DFT results

We ran r²SCAN on the (100) surface plane of tetragonal RbNaO (space group P4/nmm) (t$_{film}$ = 10.1 Å) and found that its electron affinity is 1.12 eV. When a sheet of In3GaSe3S (space group Pmc21) (1 layer) is calculated with r2SCAN+D3(BJ) (remark: doubtful), the IP is 6.31 eV. When orthorhombic NiRu$_7$Si$_{12}$ (space group C222) is calculated with MACE-MPA-0 (machine-learned potential), the K$_0$ is 212 GPa. When $\mathrm{As_{Bi}}$ (site 1 of 3) in monoclinic La$_6$SbBi$_5$ (space group C2/m) (on 1 of 15 sublattice sites) is calculated with HSE, the electronic DOS in a window of about ±0.4 eV centered on the Fermi energy is 0.112 states/eV per atom. When the (100) surface plane of tetragonal Mg$_4$Rh$_3$Cu (space group I4/mmm) (t$_{film}$ = 8.7 Å) is calculated with r²SCAN, the nearest-neighbor distance averaged over all atoms is 2.620 Å, the film thickness t from the outermost nuclear positions is 6.918 Å and the minimum distance between any two atoms is 2.569 Å. We ran AM05 on monoclinic Mg$_7$YZn$_5$ (space group Cm) and found that its electronic DOS in a window of about ±0.4 eV centered on the Fermi energy is 0.335 states/eV per atom. We ran rVV10 on $\mathrm{Li_{Zr}}$ in CdI2-type zirconium ditelluride (on 1 of 9 sublattice sites) and found that its electronic DOS in a window of about ±0.4 eV centered on the Fermi energy is 0.380 states/eV per atom. When trigonal PNO (space group P3$_2$) is calculated with r²SCAN, the calculated widest DOS gap near the Fermi level E$_F$ is 6.185 eV and the calculated E$_{LUMO}$ − E$_{HOMO}$ is 6.185 eV.